Formula	Symmetry	Case	Method	Remark	Result
bare hex-La2O3(0001)	-	etch step *OH + *OH → *O + H2O(g) (H2O forming from OH and a neighbouring OH; once the site has reacted with 2 HBr), simulation cell of 1.20 nm²	rev-vdW-DF2//r2SCAN+rVV10	not checked against measurements; a higher saddle may lie on the way; includes a rearrangement after desorption; the initial surface may have a lower form	maximum energy increase from any state to any later state along the reaction path, counting desorption 1.42 eV
glassy MgSiO3	-	one Ne atom, at one cell's bottleneck, in a ring of 2 Mg, 3 Si and 5 O atoms, centred 2.03 Å from the nearest atom of the undisturbed glass, closest contact Ne to O 2.31 Å, at the transition state	r2SCAN+rVV10	a learned potential made the glass; bonds of the glass change	ω_harm of the guest (highest mode, fixed host) 360 cm-1; 2nd highest harmonic eigenfrequency of the guest with the glass immobilised 210 cm-1
HCOOH(ads) → COOH(ads) + H(ads) on Ru(10-15) with 2.2 nm⁻² of preadsorbed trimethylenemethane	-	1.35 nm² cell, tmm: trimethylenemethane	optB88-vdW//rev-vdW-DF2	not checked against measurements; the layer rearranges into a lower form than its reference; an adsorbed state may be short-lived; the layer has a lower arrangement that the search missed; the search may have missed a lower arrangement of the layer	ΔE of reaction with adsorbates at infinite separation -0.48 eV
amorphous In-Zn mixed oxide with a molar In-to-Zn ratio of 2:1	-	In atom (bonded to 5 O at 2.11 to 2.19 Å), non-defective cell, melt-quench realization 8	LAK on r2SCAN geometries	such values missed their lab check, which had only other elements; a learned potential made the glass; the sign means little, as η is near 1	nuclear quadrupole interaction constant C_Q(¹¹⁵In) -75 MHz
wurtzite beryllium oxide	P63mc	B_i, q = +3, defect density 1×10²⁰ cm⁻³, without phonon-carrier scattering, orientational average	PBEsol (partly with r2SCAN force constants) + T-matrix and Boltzmann transport	the same calculation in r2SCAN missed its lab check on dopants that give free carriers; the defect's scattering is probably a little low	suppression of the phonon thermal conductivity at 300 K 58 %; 1/κ_defective − 1/κ_pristine at 300 K 3.7 m K/kW
amorphous mixed oxide of indium, gallium and zinc in the atomic proportions 2:1:2	-	O atom (neighbours Ga at 1.83 Å (which has 3 O), Zn at 1.96 Å (4 O), In at 2.12 Å (5 O); 3.17 Å from the defect) at an O vacancy holding one H (charge 0; as H on metal; the missing O was bonded to 2 Ga and 1 Zn; nearest metals Ga at 1.7 Å, Zn at 1.9 Å, Ga at 2.3 Å, Zn at 3.0 Å and In at 3.4 Å)	HSE06 on r2SCAN geometries	not checked against measurements; a learned potential made the glass; it may ionize in a larger cell; this form is never the stable one in HSE06	isotropic ¹⁷O hyperfine constant a_iso -68.6 MHz; principal ¹⁷O hyperfine coupling constant of smallest magnitude -58.7 MHz; ¹⁷O HFC tensor principal value of intermediate magnitude -59.8 MHz; ¹⁷O hyperfine coupling Azz (largest-magnitude principal value) -87.4 MHz
rearranged form of bare monoclinic HfO2(001), then modified (O replaced by 2 Br: 2.8 per nm²)	-	recoil ejection of HfBr from the surface, kick along the outward normal to the group HfBr as a whole, which has 3 Hf-O and 1 Hf-Br bonds to the surface and whose Hf lies 2.47 Å below the highest atom, 1.06 nm² cell at 0 K	r2SCAN molecular dynamics	not checked against measurements	outward translational energy of desorbed HfBr2O (estimated, 16.43 eV recoil) 2.02 eV; outward translational energy of desorbed HfBrO (estimated, 25.17 eV recoil) 9.26 eV
Ru/o-HfO2/Ru stack in short circuit ((111)-oriented Pca2_1 film, (0001)-oriented metal)	-	6 cation planes thick, hcp Ru strained to fit the film, abrupt single-domain model, polarization counted from cubic fluorite, with 1/2 O removed for each outermost cation at its top interface, polarized away from the top interface	r2SCAN+rVV10	not checked against measurements; includes any change in the interface's reconstruction	uncorrected energy cost of removing oxygen from the stoichiometric interface, with O2 at 0 K as reference 4.08 eV per O removed
polar Pca2_1 HfO2(001) slab between the B faces of two ZrB2(0001) electrodes shorted together	-	single-domain film of 8 cation layers, sharp interfaces, ZrB2 (AlB2 structure) strained to the film lattice, P relative to cubic fluorite	HSE06 band edges on the r2SCAN+rVV10 line-up	this method missed its lab check	Φp (P pointing toward the interface) 2.36 eV
CuCl (110) surface	-	ligand transfer Cl* + Hdmae → dmae* + HCl (dmae = 2-dimethylaminoethoxide), which hands dmae to a top Cu atom (originally bonded to 3 Cl), surface area of 1.60 nm² per cell	r2SCAN+rVV10	this method missed its lab check on barriers; a bond has opened before the start, over an unknown barrier; a lower path may exist; the saddle may be that of another motion; the whole slab distorted, so it may not be the real surface	transition state energy with respect to the separated reactants 0.60 eV; transition-state energy relative to the adsorbed products 0.12 eV
gas-phase conversion of GaF3 to Ga(CH3S)F2 via protonolysis by CH3SH with release of HF	-	-	r2SCAN-D4//ωB97X-D3(BJ)	the same calculation in ωB97M-V missed its lab check on activation energies; the saddle lies below the separated products	activation enthalpy at 298 K relative to the separated reactants on the singlet surface -63.0 kJ/mol
reaction 1/3 [CuI]3(g) + 1/8 Si2H6(g) → Cu(s) + 1/4 SiI4(g) + 3/8 H2(g)	-	-	r2SCAN+rVV10//rev-vdW-DF2	this method missed its lab check, putting depositions too far uphill	reaction energy without zero-point or thermal corrections -0.69 eV; free energy change of the reaction at 200 °C, 1 bar of each gas -0.67 eV; free energy change of the reaction at 300 °C, 1 bar of each gas -0.67 eV; free energy change of the reaction at 400 °C, 1 bar of each gas -0.67 eV
reaction Ni(iPr-amd)* → Ni(CH3CH(CH2)NC(CH3)NCH(CH3)CH3)* + H* on Ni/Si-terminated NiSi(010) (axes b < a < c)	-	iPr-amd: N,N'-diisopropylacetamidinate	r2SCAN+rVV10//rev-vdW-DF2	the same calculation in rev-vdW-DF2 missed its lab check; the barrier may be too low, as DFT didn't follow the whole path	activation energy (Ea) relative to the adsorbed reactant state 1.24 eV
p(2×2) asymmetric-dimer model of clean Si(100)	-	one impact of a neutral 25 eV Xe atom, impacting along the normal, in-plane distances 1.79 Å from the uppermost Si and 0.84 Å from an Si 1.4 Å below the top, at 0 K	r2SCAN molecular dynamics	not checked against measurements; a longer run might end differently; not converged with the k-mesh; one trajectory, not a mean	number of the slab's original bonds that stay broken between surviving atoms after relaxing 4; bond formation count in the slab between the remaining atoms, after relaxing 5
gas-phase transfer of the ethyl ligand from CpRu(CO)2Et to SiH(CH3)3, yielding CpRu(CO)2H and Si(CH2CH3)(CH3)3	-	-	r2SCAN-D4//ωB97X-D3(BJ)	not checked against measurements; part of the path wasn't followed, so the barrier may be higher	activation enthalpy at 298 K relative to the separated reactants on the singlet surface 175.5 kJ/mol
amorphous mixed oxide of indium, gallium and zinc in the atomic proportions 3:2:1	-	O atom (neighbours Ga at 1.83 Å (which has 4 O), In at 2.06 Å (5 O), In at 2.25 Å (6 O); H at 2.07 Å; 2.07 Å from the defect) at an O vacancy holding one H (charge -1; as H on metal; the missing O was bonded to 2 In and 2 Ga; nearest metals Ga at 1.6 Å, Ga at 1.7 Å, In at 2.5 Å, In at 2.9 Å and In at 3.5 Å)	LAK ΔSCF on r2SCAN geometries	not checked against measurements; a learned potential made the glass; metals trap two of the electrons, and in HSE06 such forms are almost never as stable as charge +1; includes a lasting rearrangement of the glass; without the cell's charged background, about 0.2 eV higher per unit of positive charge	O 1s core-level shift (CLS) from the mean O binding energy in the pristine film 0.03 eV
gas-phase dissociative electron attachment e⁻ + CrCp(CO)(NO) → CrCp(CO)⁻ + NO	-	-	B2GP-PLYP-D3(BJ)//ωB97X-D3(BJ)	not checked against measurements; a structure keeps a stray imaginary mode	0 K thermochemical limit for the reaction 1.33 eV
decomposition of surface-bound C2H4 to 2 surface-bound CH2 fragments on the Rh(100) facet	-	-	rev-vdW-DF2	this method missed its lab check	activation energy (Ea) relative to the adsorbed reactant state 1.16 eV; ETS relative to the gas-phase reactant -0.27 eV
amorphous In-Ga mixed oxide with a molar In-to-Ga ratio of 1:2	-	O atom (bonded to 3 Ga; 2.84 Å from the defect) at an O vacancy (charge +2; the missing O was bonded to 3 Ga; nearest metals Ga at 1.9 Å, Ga at 2.1 Å, Ga at 2.4 Å, Ga at 3.1 Å and In at 3.3 Å)	LAK on r2SCAN geometries	such values missed their lab check; a learned potential made the glass	electric quadrupole coupling constant C_Q of the O-17 nucleus 6.02 MHz
reaction Zr(N(CH3)2)3(Cp)* → Zr(CH3NCH2)(N(CH3)2)2(Cp)* + H* on Al-terminated D023-ZrAl3(110)	-	-	harmonic transition-state theory on RPBE//rev-vdW-DF2	the reactant is unbound in this method, so this means little	log10 kf(200 °C) in s⁻¹ 1.8; log10 kf(300 °C) in s⁻¹ 3.5; log10 kf(400 °C) in s⁻¹ 4.7
amorphous In-Ga mixed oxide with a molar In-to-Ga ratio of 1:1	-	In atom (with a share of the trapped electrons; neighbours O at 2.11, 2.18, 2.22 and 2.32 Å; nearest metal In at 2.96 Å; 2.6 Å from the defect) at interstitial H (charge -1; as a hydroxyl; nearest metals Ga at 2.4 Å, In at 2.5 Å, In at 2.6 Å, Ga at 3.1 Å and In at 3.2 Å)	r2SCAN	a learned potential made the glass; metals trap two of the electrons, and in HSE06 such forms are almost never as stable as charge +1; includes a lasting rearrangement of the glass	number of s electrons gained within the atom's sphere on introducing the defect 0.12
zinc blende SiGe	-	Au_Si, an ordered alloy, charge 0, spin 1/2, about Cs symmetry, nucleus: Ge with 3 Si at 2.35 to 2.39 Å and 1 Au at 2.43 Å, 4.06 Å from the atom with the most spin	DD-PBE0 on HSE06 geometries	not the lowest state that a search found; the ground state is unsure; sensitive to the k-mesh; rough, as it's sensitive to the k-mesh; the isotropic part lacks core polarization	isotropic ⁷³Ge hyperfine constant -1.44 MHz; b(⁷³Ge) (hyperfine tensor with A∥ = a + 2b) -1.23 MHz
HfZrO4	Pc	Al on Hf's site next to N on O's site, polar orthorhombic phase, Hf and Zr in alternate (001) planes, charge -1, spin 1/2, on the O site with 2 Hf and 1 Zr at a mean 2.11 Å, about C1 symmetry, nucleus: O with 2 Zr at 2.04 to 2.14 Å and 1 Hf at 2.13 Å, 2.89 Å from the atom with the most spin	DD-PBE0 on HSE06 geometries	this charge is never the stable one	isotropic part of the ¹⁷O hyperfine tensor -7.61 MHz; axial component of the ¹⁷O hyperfine tensor, (A∥ − A_iso)/2 -3.34 MHz; ¹⁷O NQCC 1.74 MHz; Voronoi atomic spin population ρ 0.019 electrons
bare Ge(100), with buckled dimers (p(2×2))	-	Mo atom (bonded to O and 4 Cl) of intact adsorbed MoOCl4, coverage 0.78 per nm²	r2SCAN ΔSCF on r2SCAN+rVV10 geometries	its lab check passed, but had no case like this; its calibration, in a metal, may not carry over; at best metastable, as a reacted form is lower; less sure, as electrons probably drifted into a level that the hole pulls down; less sure for a transition metal in a compound	Mo 3d5/2 BE (vs. E_vac of the adsorbate-free surface, one-point calibration to experiment) 235.05 eV